First-principles data

When the gas-phase silylation SiHCl3 + SiHCl3 → Si2Cl6 + H2 is calculated with ωB97X-D3(BJ), the Si-Si distance (new bond in the first product) is 2.31 Å, the Si-Si Mayer bond order (new bond in the first product) is 0.90, the Si Hirshfeld charge (reaction site, first product) is 0.24 e, the distance between the two newly bonded H atoms in the second product is 0.76 angstrom and the H–H Mayer bond order (newly formed bond, second product) is 1.00.
When the second transition state in the aqueous oxidation of the Si-Si bond of Si(SiH3)2(OH)-SiH3 (a cluster model of silicon) by peracetic acid with HF (3 further explicit waters, etchant at 1 mol/L, its parts already together, multistep oxidation; at this point: Si-O forms, Si-Si breaks and O-O breaks) is calculated with B3LYP-D4/C-PCM, the length of the Si–Si bond to the leaving group is 2.424 angstrom and the imag. freq. (abs. value) is 342 1/cm.
We ran B3LYP-D4/C-PCM on the second intermediate in the aqueous cleavage of the Si-Si bond of SiH2(OH)-Si(SiH3)(GeH3)2 (a cluster model of SiGe) by HF (3 further explicit waters, etchant at 1 mol/L, associative path; at this point: with the bond broken and a new group on the center) and found that its length of the Si–Si bond to the leaving group is 4.073 angstrom, its new Si–F bond length is 1.626 angstrom and its angle of the new bond relative to the bond to the leaving group is 91 degrees.
When the second intermediate in the aqueous cleavage of the Si-Si bond of SiH2F-SiH3 (a cluster model of silicon) by HF2⁻ (3 further explicit waters, etchant at 1 mol/L, associative path; at this point: with the bond broken and a new group on the center) is calculated with B3LYP-D4/C-PCM, the length of the Si–Si bond to the leaving group is 3.818 angstrom.
We ran B3LYP-D4/C-PCM on the first intermediate in the aqueous cleavage of the Si-Si bond of SiH2(SiH3)-SiH3 (a cluster model of silicon) by HO2⁻ (keeping its O-O bond) (3 further explicit waters, etchant at 1 mol/L, associative path; at this point: adduct) and found that its length of the Si–Si bond to the leaving group is 2.357 angstrom, its new Si–O bond length is 1.985 angstrom and its angle of the new bond relative to the bond to the leaving group is 86 degrees.
When the first transition state in the aqueous oxidation of the Si-Si bond of SiH2(OH)-SiH2CH3 (a cluster model of carbon-doped silicon) by peracetic acid (3 further explicit waters, etchant at 1 mol/L, multistep oxidation; at this point: Si-O forms and 2 H transfers) is calculated with B3LYP-D4/C-PCM, the length of the Si–Si bond to the leaving group is 2.351 angstrom, the imag. freq. (abs. value) is 526 1/cm, the Si···O distance for the bond being formed is 2.003 angstrom and the angle between the incoming and leaving groups at the reaction center is 94 degrees.
When SiH2Cl2 + Si2Cl6 → SiH2ClSiCl3 + SiCl4 (silylation, gas phase) is calculated with ωB97X-D3(BJ), the Si-Si distance (new bond in the first product) is 2.32 Å, the Si-Si Mayer bond order (new bond in the first product) is 0.91, the Si Hirshfeld charge (reaction site, first product) is 0.25 e, the distance between the newly bonded Si and Cl atoms in the second product is 2.02 angstrom, the Mayer bond order (MBO) of the newly formed Si–Cl bond in the second product is 1.25 and the Hirshfeld atomic charge of Si in the second reaction product is 0.34 e.
We ran B3LYP-D4/C-PCM on the intermediate in the aqueous oxidation of the Si-Si bond of Si(OH)-Si under the dimer of a nine-atom cage cut from Si(100) and capped with H (a cluster model of silicon) by HO2⁻ (3 further explicit waters, etchant at 1 mol/L, multistep oxidation; at this point: adduct) and found that its length of the Si–Si bond to the leaving group is 2.403 angstrom.
We ran B3LYP-D4/C-PCM on the fifth intermediate in the aqueous cleavage of the Si-Si bond of Si(NH2)3-SiH3 (a cluster model of silicon-rich nitride) by HF (3 further explicit waters, etchant at 1 mol/L, associative path; at this point: with the bond broken and a new group on the center) and found that its length of the Si–Si bond to the leaving group is 4.511 angstrom.
We ran B3LYP-D4/C-PCM on the second transition state in the aqueous oxidation of the Si-Si bond of SiH2-SiH2 in the ring SiH2(SiH2)5 (a cluster model of amorphous silicon) by HO2⁻ (3 further explicit waters, etchant at 1 mol/L, multistep oxidation; at this point: Si-O forms, Si-Si breaks, O-O breaks and H transfer) and found that its length of the Si–Si bond to the leaving group is 2.512 angstrom and its imag. freq. (abs. value) is 390 1/cm.
When the first transition state in the aqueous cleavage of the Si-Si bond of SiH2(SiH3)-SiH3 (a cluster model of silicon) by OH⁻ with N(CH3)4⁺ (3 further explicit waters, etchant at 1 mol/L, its parts already together, associative path; at this point: Si-O forms) is calculated with B3LYP-D4/C-PCM, the length of the Si–Si bond to the leaving group is 2.342 angstrom, the imag. freq. (abs. value) is 92 1/cm, the Si···O distance for the bond being formed is 2.234 angstrom and the angle between the incoming and leaving groups at the reaction center is 83 degrees.
We ran B3LYP-D4/C-PCM on the intermediate in the aqueous oxidation of the Si-Si bond of SiH(OH)-SiH2 in the ring SiH(OH)(SiH2)3 (a cluster model of amorphous silicon) by peracetic acid (3 further explicit waters, etchant at 1 mol/L, multistep oxidation; at this point: adduct) and found that its length of the Si–Si bond to the leaving group is 2.387 angstrom.